| Compound | Case | Theory | Remark | Result |
|---|---|---|---|---|
| pristine TiN(100) | reaction TiBr4 → TiBr3* + Br*, 1.16 nm² cell, gas at 10 Pa | transition-state theory on optB88-vdW//r2SCAN+rVV10 | r2SCAN+rVV10 missed its lab check on sticking probabilities; the product can fall back, so it assumes a further step that takes 1 s | log10 of the net rate per site in s⁻¹, ignoring competing reactions (150 °C) -9.1; log10 of the net rate per site in s⁻¹, ignoring competing reactions (250 °C) -7.2; log10 of the net rate per site in s⁻¹, ignoring competing reactions (350 °C) -5.8; log10 of the net rate per site in s⁻¹, ignoring competing reactions (450 °C) -4.8 |
| amorphous HfO2 with 6.7 OH per nm² | reaction O-H* + Hf(NMe2)4 → O-Hf(NMe2)3* + HNMe2 (Hf(NMe2)4 = tetrakis(dimethylamido)hafnium) at a full inhibitor layer of dichlorodimethylsilane (bound by SiMe2Cl2 + H* → SiC2H6Cl* + HCl; 3.3 per nm²), less one molecule per cell,, 1.19 nm² cell, gas at 10 Pa | transition-state theory on r2SCAN+rVV10 | not checked against measurements; one patch of a glass that a learned potential made; the top may be a constrained point on the way into the layer; with estimated vibrations | log10 of the net rate per site in s⁻¹, ignoring competing reactions (150 °C) -2.5; log10 of the net rate per site in s⁻¹, ignoring competing reactions (250 °C) -3.2; log10 of the net rate per site in s⁻¹, ignoring competing reactions (350 °C) -3.8 |
| bare tungsten(110) | reaction HfCl4 → HfCl3* + Cl* at a full inhibitor layer of 1-octanethiol (bound by OctSH → C8H17S* + ½ H2; 6.1 per nm²), 1.48 nm² cell, gas at 10 Pa | transition-state theory on rev-vdW-DF2//r2SCAN+rVV10 | not checked against measurements; a higher saddle may lie on the way; an unconfirmed saddle; the product can fall back, so it assumes a further step that takes 1 s; with estimated vibrations | log10 of the net rate per site in s⁻¹, ignoring competing reactions (150 °C) -48.6; log10 of the net rate per site in s⁻¹, ignoring competing reactions (250 °C) -42.0; log10 of the net rate per site in s⁻¹, ignoring competing reactions (350 °C) -37.5 |
| bare copper(110) | reaction [C4H9S]* + HfCl4 → Cl* + [C4H9S]HfCl3 at a full inhibitor layer of butanethiol (bound by BuSH → C4H9S* + ½ H2; 5.6 per nm²), less one molecule per cell,, 1.08 nm² cell, gas at 10 Pa | transition-state theory on optB88-vdW//r2SCAN+rVV10 | not checked against measurements; from a constrained structure, not a true saddle; the products lie above the transition state; the separated products may be too high; the top may be a constrained point on the way into the layer; with estimated vibrations | log10 of the net rate per site in s⁻¹, ignoring competing reactions (150 °C) -5.5; log10 of the net rate per site in s⁻¹, ignoring competing reactions (250 °C) -3.3; log10 of the net rate per site in s⁻¹, ignoring competing reactions (350 °C) -1.9 |
| methyl-functionalized amorphous SiO$_2$ representing SiOCH (Si-CH$_3$ density 2.8 nm⁻², OH density 1.4 nm⁻²) after the surface reaction O-H* + WCl$_5$ → O-WCl$_4$* + HCl | reaction WCl4* + H2 → WHCl3* + HCl, 1.45 nm² cell, gas at 10 Pa | transition-state theory on optB88-vdW//r2SCAN+rVV10 | not checked against measurements; one patch of a glass that a learned potential made; the reference surface relaxed to a lower form; the slab may have a lower form | log10 of the net rate per site in s⁻¹, ignoring competing reactions (150 °C) -10.0; log10 of the net rate per site in s⁻¹, ignoring competing reactions (250 °C) -7.6; log10 of the net rate per site in s⁻¹, ignoring competing reactions (350 °C) -6.0; log10 of the net rate per site in s⁻¹, ignoring competing reactions (450 °C) -4.8 |
| bare ruthenium(0001) | reaction HfCp2Me2 → C12H15Hf* + H* (by C-H scission; HfCp2Me2 = bis(cyclopentadienyl)dimethylhafnium) at a full inhibitor layer of acetylacetone (enol) (bound by Hacac → C5H7O2* + ½ H2; 2.5 per nm²), 1.57 nm² cell, gas at 10 Pa | transition-state theory on r2SCAN+rVV10 | not checked against measurements; assumes that the H is carried off; the inhibitors move aside, over an unknown barrier; with estimated vibrations | log10 of the net rate per site in s⁻¹, ignoring competing reactions (150 °C) -9.1; log10 of the net rate per site in s⁻¹, ignoring competing reactions (250 °C) -8.1; log10 of the net rate per site in s⁻¹, ignoring competing reactions (350 °C) -7.3 |